Within DFT-r2SCAN, Ti2Ta4Nb5 (space group P-1) is found to have a width of the photon-energy range with hyperbolic dispersion of 0.00 eV and an interband ε2 averaged over 800–2500 nm of 46. Within DFT-r2SCAN, ScMnCu4Al2 (space group P4/mmm) is found to have a width of the photon-energy range with hyperbolic dispersion of 0.00 eV and an interband ε2 averaged over 800–2500 nm of 30. Ba3Mg8Ag3 (space group Immm) was studied in DFT-r2SCAN, where its width of the photon-energy range with hyperbolic dispersion equals 0.00 eV and its interband ε2 averaged over 800–2500 nm equals 41. Within DFT-r2SCAN, Sc2Rh3In (space group P4/mmm) is found to have a width of the photon-energy range with hyperbolic dispersion of 0.00 eV and an interband ε2 averaged over 800–2500 nm of 45. Within DFT-r2SCAN, Y4CSe3 (space group I4/mmm) is found to have a width of the photon-energy range with hyperbolic dispersion of 0.00 eV and an interband ε2 averaged over 800–2500 nm of 6.4. In5Al (space group I4/mcm) was studied in DFT-r2SCAN, where its width of the photon-energy range with hyperbolic dispersion equals 0.00 eV and its interband ε2 averaged over 800–2500 nm equals 89. Within DFT-r2SCAN, TaNbMo4 (space group Cmmm) is found to have a width of the photon-energy range with hyperbolic dispersion of 0.00 eV and an interband ε2 averaged over 800–2500 nm of 39. Within DFT-r2SCAN, Hf4Ru2In5 (space group P2/m) is found to have a width of the photon-energy range with hyperbolic dispersion of 0.00 eV and an interband ε2 averaged over 800–2500 nm of 39. Within DFT-r2SCAN, Sr2Ag2Ge (space group C2/c) is found to have a width of the photon-energy range with hyperbolic dispersion of 0.00 eV and an interband ε2 averaged over 800–2500 nm of 33. Within DFT-r2SCAN, Ag2Sn2Bi (space group P4/mbm) is found to have a width of the photon-energy range with hyperbolic dispersion of 0.00 eV and an interband ε2 averaged over 800–2500 nm of 85. Within DFT-r2SCAN, ScCu2Zn9 (space group P6/mmm) is found to have a width of the photon-energy range with hyperbolic dispersion of 0.00 eV and an interband ε2 averaged over 800–2500 nm of 53. Within DFT-r2SCAN, Zr3Pd2ZnAl3 (space group P-62m) is found to have a width of the photon-energy range with hyperbolic dispersion of 0.00 eV and an interband ε2 averaged over 800–2500 nm of 39. Within DFT-r2SCAN, Sr2Pt3CuAl4 (space group P-4m2) is found to have a width of the photon-energy range with hyperbolic dispersion of 0.00 eV and an interband ε2 averaged over 800–2500 nm of 44. Y3Te4 (space group I4/mmm) was studied in r²SCAN+rVV10, where its width of the photon-energy range with hyperbolic dispersion equals 0.13 eV and its interband ε2 averaged over 800–2500 nm equals 0.41. La8SbP3Te4 (space group R-3m) was studied in r²SCAN+rVV10, where its width of the photon-energy range with hyperbolic dispersion equals 0.00 eV and its interband ε2 averaged over 800–2500 nm equals 5.8. Mg4Pd2InAl (space group P-6m2) was studied in DFT-r2SCAN, where its width of the photon-energy range with hyperbolic dispersion equals 0.25 eV and its interband ε2 averaged over 800–2500 nm equals 16.